Calculations on O₈PbSr₇ (space group Fm3̄m) with vdW-DF-C09 (remark: doubtful: it includes the strain energy of another functional's geometry) yield an energy of mixing ΔE_mix (reference states: PbO and SrO, both in space group Pbcm) of -10.73 meV per atom. With rev-vdW-DF2, we obtain for O₈Pb₃Sr₅ (space group Imm2) (remark: doubtful: the cell and its end members may not have kept one structure) an energy of mixing ΔE_mix (reference states: PbO and SrO, both in space group Pbcm) of 9.244 meV per atom.